Simulation summary

Calculations on a single Ge vacancy in the near-interface region of GeO2 on (001)-oriented Ge (0.1 Å into the amorphous GeO2 from interface 2, at a site bonded to 1 Ge + 3 O) with HISS (remark: one site in one model; a metastable level in HSE06; the defect moves or rebonds away from this site; the same calculation in HSE06 missed its lab check) yield a transition level above valence band of Ge (-1/-2) of 0.68 eV.